First-principles data

Calculations on ordered W0.75Mo0.25Se2 (P-6m2) with r2SCAN (remark: doubtful) yield an electron effective mass m* of 0.59 m₀. With LAK, we obtain for ordered AlP0.2As0.8 (I-4m2) (remark: doubtful) an electron effective mass m* of 0.37 m₀. Calculations on LiAlBr4 (Cmmm) with r2SCAN yield an electron effective mass m* of 0.36 m₀. Calculations on Y6ScInN8 (C2/m) (-1% biaxial strain in the (001) plane) with PBEsol yield an electron effective mass m* of 0.24 m₀. With GLLB-SC, we obtain for WMoTe4 (P-6m2) (-2.25% biaxial strain in the (0001) plane, other dimensions held) an electron effective mass m* of 0.40 m₀. Calculations on Ca2TiSiO6 (P4/mmm) with PBEsol (remark: doubtful) yield an electron effective mass m* of 0.53 m₀. With r2SCAN, we obtain for Mg2Cd4S3Se3 (P3m1) (under an applied pressure of 4 GPa) an electron effective mass m* of 0.19 m₀. Calculations on SrPbTi2O6 (P4/mmm) (+2.4% biaxial strain parallel to (001)) with RPBE yield an electron effective mass m* of 0.69 m₀. With PBE, we obtain for ordered Sn0.25Ge0.75Te (R-3m) (remark: doubtful) an electron effective mass m* of 0.06 m₀. With rVV10, we obtain for YBaPI2 (P-6m2) (under an applied pressure of 6 GPa) (remark: doubtful: the gap is so narrow that the bands may be inverted) an electron effective mass m* of 1.26 m₀. Calculations on AlInO3 (R-3c) (using the ScInO3 cell parameters) with SCAN yield an electron effective mass m* of 0.20 m₀. With PBEsol, we obtain for LiO (P-62m) (remark: doubtful) an electron effective mass m* of 0.78 m₀.